First-principles data

Calculations on Pt2Ni3 in Immm with DFT-PBEsol yield a formation energy of -0.08 eV per atom. Calculations on Mo1 Pd1 Te4 in Cm, monoclinic with rev-vdW-DF2 yield a formation energy of -0.16 eV per atom. Calculations on Ta5WRu4 in P4/mmm with DFT-HSE06 yield a formation energy of -0.42 eV per atom. With RPA@r²SCAN, we obtain for CaZr2Pt3 in P4/mmm a formation energy of -0.97 eV per atom.